Calculated properties

r²SCAN predicts that Tl2TcBr6 (Fm-3m) has a largest atomic moment of 2.18 μB, a magnetisation of 0.00 T and a lead of parallel spins over the best other order of -14 meV per magnetic atom.
r²SCAN gives Li2Er3Rh5 (R-3m) a density of 10.23 g/cm³ and a states at Fermi level of 0.538 per eV per atom.